Calculated properties

r2SCAN ΔSCF on r2SCAN+rVV10 geometries predicts that a surface Co atom (bonded to 9 Co, and to C of the adsorbate; 0.1 Å above the adsorbate-free surface's top heavy atom; one of 5 alike) beside the adsorbed product of the step Ru(dmbd)(CO)3 → Ru(dmbd)(CO)2* + CO* (dmbd = 2,3-dimethylbutadiene) on pristine cobalt (0001) substrate (adsorbed at an areal density of 1.19/nm²) (remark: its lab check passed, but had no case like this; the product may have lower forms; about the mean of a spin-split line) has a core-level Co 2p3/2 binding-energy shift (relative to the substrate's own line) of -0.10 eV, an initial-state part of the Co 2p3/2 shift (relative to the substrate's own line) of -0.13 eV and a final-state (screening) part of the Co 2p3/2 shift (relative to the substrate's own line) of 0.03 eV.
RPBE ΔSCF on r2SCAN+rVV10 geometries gives a surface Co atom (bonded to 7 Si, and to In of the adsorbate; 0.5 Å below the adsorbate-free surface's top heavy atom) beside intact adsorbed InCl3 on adsorbate-free CoSi2(111) cut to expose an intact Si-Co-Si sandwich layer (adsorbed at an areal density of 0.91/nm²) (remark: its lab check passed, but had no case like this; at best metastable, as a reacted form is lower) a core-level Co 2p3/2 binding-energy shift (relative to the substrate's own line) of -0.02 eV.